[r2SCAN+rVV10] P63/mmc Tc(0001) on R-3m CdCl2(0001): shortest interfacial contact distance = 2.58 angstrom, interface dipole Δ = 0.0542 eV
[r2SCAN+rVV10] Fm-3m Li2O (111) with a Fd-3m YNi2 (111) overlayer: shortest interfacial contact distance = 2.25 angstrom, interface dipole Δ = 2.32 eV
[r2SCAN+rVV10] Pnma SrZnO2 (101) with a Fm-3m TaN (100) overlayer: shortest interfacial contact distance = 2.03 angstrom, interface dipole Δ = 1.34 eV
[r2SCAN+rVV10] Pm-3m TbHg(100) on P-3m1 Er2O2Se(01-11): shortest interfacial contact distance = 2.18 angstrom, interface dipole Δ = 0.554 eV
[r2SCAN+rVV10] P2_1 HfZrO4 (102) [ferroelectric hafnia (210)] with a P6_3/mmc V2AlC (0001) overlayer: shortest interfacial contact distance = 2.06 angstrom, interface dipole Δ = 1.72 eV
[r2SCAN+rVV10] P6_3/mmc K3Sb (0001) with a Pnnm NiSb2 (010) overlayer: shortest interfacial contact distance = 3.04 angstrom, interface dipole Δ = 3.29 eV
[r2SCAN+rVV10] R-3m CdCl2 (0001) with a Fd-3m ScNi2 (100) overlayer: shortest interfacial contact distance = 2.36 angstrom, interface dipole Δ = 0.197 eV
[r2SCAN+rVV10] C2/m Ga2O3 (100) with an Im-3m Mo (110) overlayer: shortest interfacial contact distance = 2.29 angstrom, interface dipole Δ = 0.716 eV
[r2SCAN+rVV10] Fd-3m C (100) with a Cmce Bi2TeO6 (010) overlayer: shortest interfacial contact distance = 1.22 angstrom
[r2SCAN+rVV10] Pn-3m Cu2O (110) with a F-43m CuI (110) overlayer: shortest interfacial contact distance = 1.94 angstrom
[r2SCAN+rVV10] P4_2/mnm ZnF2 (110) with a Fm-3m Ag (100) overlayer: shortest interfacial contact distance = 2.52 angstrom, interface dipole Δ = -0.774 eV
[r2SCAN+rVV10] Fddd BaAu2P4 (001) with a Fm-3m BaS (100) overlayer, coincidence cell 2: shortest interfacial contact distance = 2.26 angstrom